Relaxed structures from a DFT study of Li on Ga's site next to S on O's site in Ga2O3 (C2/m)

They can include metastable forms and reference structures, such as a clean host or a free molecule. Learned potentials proposed many of the starting structures, and made any amorphous part.

A periodic cell (Ga67LiO101S, charge -2), relaxed in DD-r2SCAN (26.5% exact exchange):
170
Lattice="-3.3153 -4.5262 -11.2031 -1.3831 -12.0698 5.6015 -10.7797 6.0349 -5.6015" pbc="T T T"
Ga -13.406 1.512 -15.154
O -12.945 -4.52 -13.443
O -12.963 -1.508 -13.407
O -12.981 1.488 -13.387
Ga -10.08 -2.999 -12.862
Ga -10.083 0.025 -12.85
O -9.104 -4.51 -12.564
O -9.101 -1.492 -12.564
Ga -13.276 -6.039 -12.287
Ga -13.316 -3.016 -12.277
Ga -13.314 -0.008 -12.241
O -11.425 -6.029 -11.623
O -11.414 -2.994 -11.583
O -11.42 0.004 -11.569
O -5.346 -4.532 -11.537
O -13.495 -7.618 -10.955
O -13.5 -4.45 -10.961
O -13.469 -1.485 -10.862
O -7.397 -6.033 -10.828
O -7.363 -3.003 -10.834
Ga -11.594 -10.59 -10.154
Ga -11.583 -7.615 -10.2
Ga -5.52 -6.033 -10.161
Ga -11.58 -4.449 -10.211
Ga -5.479 -3.007 -10.154
Ga -11.585 -1.47 -10.17
Ga -11.577 1.536 -10.186
O -9.679 -7.565 -9.853
O -9.677 -4.505 -9.858
O -3.618 -6.033 -9.841
O -9.678 -1.496 -9.849
O -9.682 1.512 -9.843
Ga -8.69 0.009 -9.56
Ga -8.693 -9.064 -9.537
Ga -8.741 -6.035 -9.522
Ga -8.692 -3.004 -9.543
O -11.938 -12.093 -9.006
O -11.937 -9.119 -9.014
O -5.849 -7.551 -9.033
O -5.839 -4.521 -9.016
O -11.934 -2.942 -9.029
O -5.808 -1.498 -9.009
O -11.925 0.033 -9.025
O -11.931 3.021 -9.016
S -12.31 -6.029 -8.82
O -8.238 -12.071 -7.784
O -8.171 -9.082 -7.797
O -8.173 -6.038 -7.799
O -8.171 -2.992 -7.806
O -8.239 0.007 -7.801
Ga -5.392 -10.572 -7.268
Ga -5.431 -7.548 -7.264
Ga -11.445 -3.089 -7.262
Ga -11.464 -0.019 -7.266
Ga -11.478 3.005 -7.261
Ga -11.445 -8.978 -7.248
Ga -5.427 -4.539 -7.249
Ga -5.359 -1.508 -7.243
O -4.397 -12.078 -7.007
O -10.479 -10.549 -6.972
O -4.431 -9.045 -7.017
O -4.436 -6.047 -6.972
O -10.478 -1.517 -6.991
O -10.486 1.501 -6.974
O -10.395 -7.603 -6.886
O -10.398 -4.467 -6.9
O -4.443 -3.05 -6.937
O -10.495 4.509 -6.943
Li -11.304 -6.035 -6.794
Ga -8.598 -7.55 -6.65
Ga -8.601 -4.523 -6.662
Ga -8.587 -1.513 -6.652
Ga -8.585 1.509 -6.653
Ga -8.584 -13.571 -6.624
Ga -8.589 -10.556 -6.628
Ga -2.539 -3.039 -6.612
O -6.702 -13.582 -5.963
O -6.697 -10.584 -5.958
O -12.81 -9.069 -5.967
O -6.727 -7.557 -5.951
O -6.704 -1.488 -5.964
O -6.708 1.515 -5.963
O -6.737 -4.528 -5.949
O -12.897 -6.04 -5.817
O -8.753 0.013 -5.264
O -8.738 -12.076 -5.237
O -8.717 -9.106 -5.206
O -8.74 -6.042 -5.214
O -2.694 -4.543 -5.24
O -8.729 -2.971 -5.233
O -2.721 -1.571 -5.214
O -8.761 3.009 -5.247
Ga -6.841 -12.069 -4.563
Ga -6.862 -9.068 -4.551
Ga -12.999 -7.511 -4.567
Ga -6.901 -6.037 -4.559
Ga -6.893 -3.012 -4.566
Ga -6.878 0.002 -4.581
Ga -6.887 3.01 -4.565
O -4.949 -12.074 -4.261
O -4.967 -9.07 -4.252
O -11.07 -1.512 -4.272
O -11.074 1.51 -4.265
O -4.969 -15.075 -4.243
O -11.092 -7.545 -4.186
O -5.001 -6.037 -4.24
O -11.093 -4.539 -4.203
O -5.01 -3.022 -4.215
O -4.996 0.007 -4.207
Ga -3.934 -13.565 -3.954
Ga -3.934 -10.581 -3.956
Ga -10.083 -9.043 -3.968
Ga -4.011 -7.55 -3.96
Ga -10.093 -6.04 -3.965
Ga -4.018 -4.528 -3.952
Ga -10.096 -3.031 -3.998
Ga -10.089 -0.003 -3.99
Ga -10.097 3.021 -3.967
Ga -4.021 -1.511 -3.933
O -7.183 -10.576 -3.395
O -7.213 -7.551 -3.405
O -7.227 -4.523 -3.406
O -7.212 -1.494 -3.424
O -7.229 1.507 -3.416
O -3.678 -13.632 -2.155
O -3.683 -10.513 -2.156
O -9.633 -9.051 -2.194
O -3.579 -7.526 -2.193
O -9.629 -6.045 -2.194
O -3.567 -4.516 -2.19
O -9.627 -3.027 -2.24
O -3.576 -1.505 -2.168
O -3.563 1.515 -2.166
Ga -6.773 -4.514 -1.651
Ga -6.768 -1.493 -1.667
Ga -6.729 -10.563 -1.633
Ga -6.786 -7.528 -1.642
O -5.796 -6.023 -1.358
O -11.884 -4.549 -1.378
O -5.794 -3.007 -1.363
O -5.773 -12.073 -1.315
O -5.814 -9.021 -1.325
Ga -9.991 -4.531 -1.073
Ga -3.838 -12.073 -1.039
Ga -3.909 -9.033 -1.014
Ga -9.985 -7.546 -1.039
Ga -3.897 -6.028 -1.044
Ga -3.905 -3.011 -1.024
Ga -3.901 0.006 -1.016
O -2.027 -9.038 -0.376
O -8.11 -7.543 -0.35
O -2.02 -6.029 -0.378
O -8.1 -4.542 -0.366
O -2.028 -3.018 -0.367
O -4.098 -10.503 0.388
O -4.065 -7.525 0.361
O -10.151 -6.062 0.355
O -4.063 -4.53 0.355
Ga -2.218 -10.605 1.037
Ga -2.18 -7.569 1.012
Ga -2.188 -4.537 1.025
O -6.386 -9.045 1.393
O -6.37 -6.043 1.366
Ga -5.393 -10.555 1.672
Ga -5.382 -7.546 1.66
O -2.529 -9.06 2.181
O -2.516 -6.051 2.167
O -2.607 -12.081 2.259
Ga -2.067 -9.065 3.939
Ga -2.091 -12.09 3.978

A periodic cell (Ga67LiO101S, charge +2), relaxed in r2SCAN:
170
Lattice="-3.3555 -4.5596 -11.2827 -1.3864 -12.1589 5.6413 -10.8701 6.0794 -5.6413" pbc="T T T"
Ga -13.519 1.517 -15.263
O -13.077 -4.555 -13.482
O -13.12 -1.533 -13.491
O -13.067 1.498 -13.493
Ga -10.181 -3.013 -12.914
Ga -10.166 0.025 -12.937
O -9.194 -4.537 -12.623
O -9.179 -1.497 -12.637
Ga -13.442 -6.065 -12.324
Ga -13.426 -3.048 -12.322
Ga -13.41 -0.011 -12.334
O -5.378 -4.566 -11.682
O -11.52 -0.02 -11.652
O -11.535 -6.061 -11.631
O -11.532 -3.04 -11.625
O -7.416 -6.089 -11.015
O -13.603 -7.591 -10.932
O -13.615 -4.543 -10.935
O -7.444 -3.068 -10.918
Ga -5.508 -6.071 -10.366
Ga -11.703 1.494 -10.261
Ga -11.686 -10.628 -10.231
Ga -11.735 -7.59 -10.221
Ga -11.707 -4.559 -10.237
Ga -5.561 -3.081 -10.235
Ga -11.698 -1.542 -10.226
O -3.623 -6.083 -9.954
O -9.749 -10.612 -9.859
O -9.802 -7.602 -9.935
O -9.777 -1.575 -9.878
O -9.793 1.46 -9.91
Ga -8.777 -9.094 -9.791
Ga -8.784 -6.106 -9.804
O -9.765 -4.594 -9.841
Ga -8.753 -3.074 -9.579
Ga -8.808 -0.054 -9.576
O -5.816 -7.616 -9.302
O -12.021 -12.136 -9.066
O -12.085 -9.13 -9.101
O -12.095 -6.06 -9.102
O -5.916 -4.614 -9.109
O -12.045 -3.059 -9.069
O -12.039 -0.02 -9.09
O -11.978 3.038 -9.13
O -5.926 -1.59 -9.049
O -8.092 -8.921 -8.001
O -8.095 -6.285 -8.007
O -8.311 -12.117 -7.797
O -8.308 -3.091 -7.792
O -8.301 -0.01 -7.821
Ga -5.3 -7.612 -7.574
Ga -11.52 3.032 -7.366
Ga -5.5 -10.649 -7.336
Ga -11.595 -9.097 -7.338
Ga -11.592 -6.098 -7.341
Ga -5.488 -4.583 -7.327
Ga -11.559 -3.058 -7.304
Ga -5.446 -1.562 -7.281
Ga -11.54 -0.015 -7.33
S -7.683 -7.599 -7.212
O -10.625 -7.598 -7.142
O -10.543 4.56 -7.07
O -4.49 -12.149 -7.027
O -10.545 -10.599 -7.032
O -4.494 -9.131 -7.025
O -4.482 -6.099 -7.023
O -10.553 -4.593 -7.03
O -4.468 -3.09 -7.012
O -10.563 -1.539 -7.012
O -10.547 1.508 -7.041
Ga -8.664 -13.7 -6.679
Ga -2.547 -3.058 -6.706
Ga -8.66 -1.51 -6.671
Ga -8.654 1.511 -6.649
Ga -8.728 -10.723 -6.499
Ga -8.732 -4.483 -6.502
O -6.784 -13.691 -5.989
O -6.823 -10.589 -5.999
O -12.915 -9.148 -6.018
O -12.915 -6.071 -6.019
O -6.823 -4.629 -6.004
O -6.782 -1.525 -5.978
O -6.77 1.522 -5.951
Li -9.491 -7.604 -5.777
O -2.74 -7.608 -5.285
O -2.725 -4.59 -5.304
O -2.697 -1.538 -5.311
O -8.826 0.008 -5.266
O -8.81 3.049 -5.272
O -8.836 -12.22 -5.225
O -8.842 -2.988 -5.224
O -8.835 -9.283 -5.145
O -8.846 -5.921 -5.148
Ga -13.05 -7.609 -4.651
Ga -6.945 -2.944 -4.552
Ga -6.949 0.045 -4.555
Ga -6.925 3.062 -4.564
Ga -6.946 -12.258 -4.547
Ga -7.037 -9.295 -4.41
O -11.063 -7.609 -4.361
Ga -7.046 -5.917 -4.42
O -5.043 -15.215 -4.276
O -5.055 -12.174 -4.275
O -5.127 -9.128 -4.32
O -5.133 -6.09 -4.333
O -11.199 -4.517 -4.27
O -5.05 -3.023 -4.291
O -11.19 -1.5 -4.27
O -5.039 0.023 -4.26
O -11.145 1.513 -4.306
Ga -4.093 -4.574 -4.05
Ga -4.059 -13.692 -3.982
Ga -4.083 -10.638 -4
Ga -4.117 -7.607 -4.027
Ga -4.039 -1.502 -4.031
Ga -10.17 0 -3.973
Ga -10.158 3.033 -4
Ga -10.223 -9.196 -3.883
Ga -10.236 -6.016 -3.887
Ga -10.208 -3.006 -3.939
O -7.292 -7.602 -3.517
O -7.305 -4.424 -3.356
O -7.309 -1.46 -3.407
O -7.298 1.558 -3.401
O -7.305 -10.779 -3.338
O -3.638 -7.613 -2.256
O -3.609 -4.584 -2.29
O -3.561 -1.497 -2.269
O -3.58 -13.699 -2.219
O -3.624 -10.639 -2.228
O -9.668 -9.124 -2.16
O -9.674 -6.066 -2.168
O -9.717 -3.025 -2.184
O -3.559 1.53 -2.212
Ga -6.848 -7.599 -1.678
Ga -6.806 -10.691 -1.572
Ga -6.818 -4.506 -1.594
Ga -6.841 -1.486 -1.643
O -5.865 -9.124 -1.414
O -5.868 -6.069 -1.412
O -11.967 -4.557 -1.397
O -5.818 -2.993 -1.359
O -5.828 -12.214 -1.343
Ga -3.885 -3.038 -1.165
Ga -3.919 -12.175 -1.068
Ga -3.942 -9.121 -1.068
Ga -3.935 -6.092 -1.115
Ga -3.922 0.002 -1.092
Ga -10.046 -7.592 -1.007
Ga -10.066 -4.543 -1.02
O -2.019 -3.054 -0.492
O -2.048 -9.119 -0.382
O -2.038 -6.094 -0.417
O -8.149 -7.582 -0.35
O -8.167 -4.541 -0.331
O -4.107 -10.636 0.339
O -4.105 -7.589 0.332
O -4.077 -4.56 0.251
O -10.22 -6.078 0.357
Ga -2.16 -4.599 0.908
Ga -2.233 -10.631 1.026
Ga -2.223 -7.603 1.029
O -6.4 -9.088 1.387
Ga -5.424 -10.62 1.659
Ga -5.39 -7.58 1.696
O -2.507 -12.179 2.168
O -2.596 -9.113 2.196
O -2.581 -6.059 2.16
Ga -2.07 -12.164 3.946
Ga -2.105 -9.123 3.967

A periodic cell (Ga67LiO101S), relaxed in r2SCAN:
170
Lattice="-3.3555 -4.5596 -11.2827 -1.3864 -12.1589 5.6413 -10.8701 6.0794 -5.6413" pbc="T T T"
Ga -13.518 1.531 -15.247
O -13.056 -4.556 -13.493
O -13.059 -1.506 -13.504
O -13.067 1.532 -13.477
Ga -10.169 -3.026 -12.987
Ga -10.168 0.021 -12.949
O -9.192 -4.552 -12.69
O -9.187 -1.511 -12.667
Ga -13.435 -3.016 -12.36
Ga -13.41 -6.064 -12.32
Ga -13.409 0.012 -12.335
O -11.522 -3.003 -11.701
O -11.513 0.022 -11.652
O -11.508 -6.071 -11.634
O -5.391 -4.553 -11.609
O -13.6 -4.527 -10.956
O -13.586 -1.487 -10.956
O -7.445 -6.069 -10.924
O -7.435 -3.024 -10.922
O -13.511 -7.525 -10.837
Ga -11.666 -4.426 -10.359
Ga -11.579 -7.652 -10.256
Ga -11.682 -1.43 -10.269
Ga -11.68 -10.649 -10.205
Ga -5.561 -6.073 -10.23
Ga -5.553 -3.032 -10.228
Ga -11.672 1.571 -10.245
O -9.748 -4.524 -9.998
O -9.705 -7.613 -9.926
O -3.647 -6.064 -9.905
O -9.769 -1.493 -9.927
O -9.763 1.547 -9.915
Ga -8.736 -9.145 -9.609
Ga -8.791 -6.049 -9.624
Ga -8.785 -3.013 -9.645
Ga -8.776 0.025 -9.632
O -12.088 -2.914 -9.169
O -12.056 -12.163 -9.072
O -12.005 -9.119 -9.074
O -5.909 -7.598 -9.088
O -5.911 -4.548 -9.066
O -5.906 -1.518 -9.065
O -12.027 0.051 -9.084
O -12.011 3.066 -9.061
S -12.018 -5.803 -8.571
O -8.205 -9.165 -7.861
O -8.275 -6.066 -7.865
O -8.296 -12.17 -7.848
O -8.409 -3.096 -7.846
O -8.35 -0.033 -7.85
O -11.006 -4.889 -7.507
Ga -11.707 -3.116 -7.4
Ga -5.429 -13.681 -7.3
Ga -5.45 -10.646 -7.312
Ga -11.53 -9.05 -7.286
Ga -5.458 -7.597 -7.313
Ga -5.388 -4.554 -7.315
Ga -5.43 -1.512 -7.289
Ga -11.559 -0.046 -7.314
Ga -11.552 3.027 -7.292
O -4.443 -12.159 -7.013
O -10.56 -10.631 -7.032
O -4.467 -9.115 -7.036
O -10.46 -7.662 -6.982
O -4.446 -6.09 -7.022
O -4.439 -3.03 -7.006
O -10.63 -1.627 -7.043
O -10.577 1.49 -7.013
O -10.559 4.553 -6.99
Ga -8.66 -13.678 -6.686
Ga -8.659 -10.647 -6.685
Ga -8.653 -7.642 -6.731
Ga -8.513 -4.602 -6.691
Ga -2.526 -3.023 -6.659
Ga -8.72 -1.551 -6.691
Ga -8.668 1.509 -6.713
Li -11.254 -6.237 -6.226
O -6.765 -13.684 -5.997
O -6.762 -10.654 -5.99
O -12.898 -9.11 -5.993
O -6.791 -7.579 -6.003
O -6.719 -4.557 -5.996
O -6.805 -1.548 -6.014
O -6.793 1.507 -6.014
O -13.025 -6.084 -5.823
O -8.821 -12.163 -5.283
O -8.797 -9.151 -5.263
O -8.843 -6.021 -5.31
O -2.703 -4.554 -5.277
O -8.859 -3.094 -5.318
O -8.854 -0.028 -5.301
O -8.837 3.037 -5.291
O -2.752 -1.567 -5.247
Ga -6.933 -12.158 -4.591
Ga -6.948 -9.128 -4.581
Ga -6.924 -6.088 -4.595
Ga -6.948 -3.039 -4.594
Ga -6.97 -0.01 -4.617
Ga -6.959 3.038 -4.599
Ga -13.128 -7.548 -4.546
O -11.13 -4.591 -4.388
O -5.024 -15.189 -4.27
O -5.024 -12.151 -4.268
O -5.041 -9.094 -4.28
O -11.142 -7.533 -4.271
O -5.029 -6.075 -4.259
O -11.148 -1.529 -4.276
O -5.073 -0.008 -4.251
O -11.156 1.522 -4.27
O -5.059 -3.049 -4.244
Ga -4.045 -13.67 -3.951
Ga -4.051 -10.615 -3.978
Ga -10.17 -9.08 -4.004
Ga -4.023 -7.591 -3.981
Ga -4.035 -4.553 -3.979
Ga -10.184 -3.058 -3.982
Ga -4.073 -1.524 -3.963
Ga -10.172 -0.003 -3.979
Ga -10.174 3.049 -3.989
Ga -10.099 -6.054 -3.912
O -7.323 1.514 -3.46
O -7.278 -10.648 -3.421
O -7.327 -7.584 -3.441
O -7.317 -4.565 -3.445
O -7.336 -1.529 -3.446
O -3.602 -13.674 -2.183
O -3.689 -10.592 -2.183
O -9.713 -9.114 -2.218
O -3.58 -7.595 -2.201
O -9.663 -6.067 -2.16
O -3.574 -4.551 -2.206
O -9.724 -3.046 -2.196
O -3.585 -1.518 -2.196
O -3.59 1.52 -2.197
Ga -6.855 -7.578 -1.666
Ga -6.815 -4.552 -1.68
Ga -6.829 -1.511 -1.68
Ga -6.807 -10.643 -1.649
O -5.878 -9.089 -1.358
O -5.839 -6.073 -1.382
O -11.929 -4.55 -1.35
O -5.837 -3.029 -1.384
O -5.827 -12.161 -1.337
Ga -3.918 -6.075 -1.053
Ga -3.88 -12.146 -1.027
Ga -3.975 -9.102 -1.011
Ga -10.049 -7.611 -1.03
Ga -10.033 -4.549 -1.008
Ga -3.92 -3.035 -1.043
Ga -3.924 0.001 -1.044
O -2.057 -9.132 -0.367
O -2.025 -6.092 -0.368
O -8.145 -4.542 -0.359
O -2.027 -3.037 -0.357
O -8.175 -7.59 -0.346
O -4.073 -4.568 0.346
O -4.15 -10.585 0.39
O -4.095 -7.593 0.365
O -10.21 -6.055 0.377
Ga -2.188 -7.616 1.028
Ga -2.19 -4.566 1.039
Ga -2.255 -10.678 1.069
O -6.451 -9.114 1.393
O -6.409 -6.082 1.373
Ga -5.47 -10.643 1.679
Ga -5.43 -7.61 1.669
O -2.509 -9.132 2.204
O -2.529 -6.095 2.19
O -2.594 -12.141 2.316
Ga -2.064 -12.157 4.047

A periodic cell (Ga67LiO101S, charge -2), relaxed in r2SCAN:
170
Lattice="-3.3555 -4.5596 -11.2827 -1.3864 -12.1589 5.6413 -10.8701 6.0794 -5.6413" pbc="T T T"
Ga -13.53 1.523 -15.259
O -13.053 -4.553 -13.538
O -13.072 -1.52 -13.502
O -13.089 1.499 -13.482
Ga -10.175 -3.023 -12.954
Ga -10.177 0.022 -12.943
O -9.191 -4.544 -12.656
O -9.187 -1.505 -12.655
Ga -13.395 -6.084 -12.376
Ga -13.435 -3.038 -12.365
Ga -13.433 -0.008 -12.329
O -11.527 -6.073 -11.704
O -11.518 -3.016 -11.662
O -5.401 -4.565 -11.616
O -11.523 0.004 -11.649
O -13.615 -7.673 -11.034
O -13.62 -4.484 -11.041
O -7.468 -6.078 -10.908
O -7.435 -3.026 -10.914
O -13.588 -1.496 -10.941
Ga -11.686 -7.668 -10.27
Ga -11.683 -4.485 -10.28
Ga -11.679 1.548 -10.257
Ga -11.696 -10.667 -10.224
Ga -5.575 -6.078 -10.232
Ga -5.534 -3.03 -10.225
Ga -11.687 -1.482 -10.24
O -9.765 -7.62 -9.921
O -3.659 -6.078 -9.908
O -9.764 -4.539 -9.926
O -9.765 -1.507 -9.917
O -9.769 1.524 -9.911
Ga -8.773 -9.131 -9.602
Ga -8.819 -6.079 -9.586
Ga -8.771 -3.026 -9.608
Ga -8.77 0.009 -9.627
O -12.051 -12.181 -9.07
O -12.048 -9.185 -9.076
O -5.915 -7.607 -9.098
O -5.905 -4.555 -9.08
O -12.046 -2.965 -9.091
O -5.874 -1.51 -9.074
O -12.038 0.034 -9.089
O -12.044 3.044 -9.081
S -12.419 -6.073 -8.885
O -8.235 -9.151 -7.852
O -8.239 -6.083 -7.852
O -8.235 -3.012 -7.861
O -8.303 0.009 -7.856
O -8.301 -12.162 -7.84
Ga -5.444 -10.65 -7.322
Ga -11.537 -9.048 -7.3
Ga -5.483 -7.603 -7.318
Ga -5.479 -4.573 -7.302
Ga -11.537 -3.108 -7.315
Ga -5.411 -1.519 -7.298
Ga -11.561 -0.017 -7.32
Ga -11.576 3.029 -7.315
O -4.44 -12.167 -7.059
O -4.475 -9.111 -7.069
O -10.567 -10.631 -7.023
O -4.48 -6.092 -7.024
O -10.49 -4.504 -6.956
O -4.486 -3.072 -6.989
O -10.566 -1.525 -7.043
O -10.575 1.514 -7.026
O -10.585 4.544 -6.994
O -10.488 -7.655 -6.941
Li -11.402 -6.079 -6.847
Ga -8.659 -13.673 -6.672
Ga -8.663 -10.636 -6.677
Ga -8.677 -7.609 -6.698
Ga -8.68 -4.554 -6.71
Ga -2.567 -3.062 -6.661
Ga -8.661 -1.522 -6.702
Ga -8.66 1.522 -6.701
O -6.761 -13.683 -6.003
O -6.756 -10.661 -5.998
O -12.915 -9.134 -6.008
O -6.787 -7.613 -5.991
O -6.797 -4.561 -5.99
O -6.763 -1.499 -6.005
O -6.767 1.527 -6.002
O -12.999 -6.084 -5.861
O -8.813 -12.165 -5.277
O -8.817 -6.086 -5.255
O -2.722 -4.575 -5.28
O -8.805 -2.994 -5.273
O -2.75 -1.579 -5.254
O -8.828 0.013 -5.304
O -8.835 3.032 -5.286
O -8.793 -9.171 -5.246
Ga -6.9 -12.159 -4.594
Ga -6.921 -9.134 -4.583
Ga -13.105 -7.566 -4.599
Ga -6.962 -6.081 -4.591
Ga -6.953 -3.034 -4.597
Ga -6.937 0.003 -4.613
Ga -6.946 3.033 -4.596
O -5.013 -15.186 -4.269
O -4.994 -12.163 -4.289
O -5.011 -9.137 -4.279
O -5.047 -6.081 -4.268
O -11.16 -1.524 -4.301
O -11.165 1.521 -4.293
O -11.182 -7.6 -4.214
O -11.183 -4.573 -4.232
O -5.054 -3.044 -4.243
O -5.04 0.007 -4.235
Ga -3.97 -13.664 -3.98
Ga -3.97 -10.66 -3.982
Ga -10.166 -9.109 -3.993
Ga -4.048 -7.605 -3.986
Ga -10.174 -6.085 -3.989
Ga -4.055 -4.561 -3.978
Ga -10.178 -3.054 -4.023
Ga -4.057 -1.522 -3.959
Ga -10.172 -0.004 -4.016
Ga -10.18 3.042 -3.992
O -7.253 -10.654 -3.42
O -7.283 -7.607 -3.43
O -7.298 -4.556 -3.431
O -7.282 -1.505 -3.45
O -7.298 1.519 -3.44
O -9.694 -3.05 -2.255
O -3.701 -13.731 -2.168
O -3.705 -10.593 -2.17
O -9.7 -9.116 -2.209
O -3.6 -7.581 -2.209
O -9.697 -6.09 -2.208
O -3.588 -4.55 -2.206
O -3.596 -1.516 -2.183
O -3.584 1.525 -2.182
Ga -6.841 -7.584 -1.656
Ga -6.829 -4.548 -1.665
Ga -6.824 -1.505 -1.682
Ga -6.784 -10.64 -1.648
O -5.843 -6.067 -1.371
O -11.978 -4.582 -1.389
O -5.84 -3.03 -1.376
O -5.82 -12.162 -1.327
O -5.86 -9.088 -1.338
Ga -3.928 -6.072 -1.053
Ga -10.07 -4.565 -1.08
Ga -3.872 -12.162 -1.04
Ga -3.94 -9.099 -1.024
Ga -10.063 -7.601 -1.046
Ga -3.937 -3.034 -1.033
Ga -3.933 0.005 -1.024
O -2.041 -9.107 -0.378
O -2.035 -6.075 -0.379
O -8.162 -4.575 -0.365
O -2.043 -3.04 -0.367
O -8.172 -7.598 -0.349
O -4.13 -10.584 0.387
O -4.096 -7.582 0.36
O -10.229 -6.105 0.356
O -4.094 -4.564 0.354
Ga -2.234 -10.683 1.044
Ga -2.194 -7.625 1.019
Ga -2.204 -4.571 1.033
O -6.433 -9.112 1.406
O -6.417 -6.088 1.378
Ga -5.433 -10.633 1.686
Ga -5.421 -7.602 1.673
O -2.553 -9.128 2.195
O -2.541 -6.097 2.181
O -2.633 -12.17 2.274
Ga -2.102 -12.178 4.003
Ga -2.078 -9.132 3.964
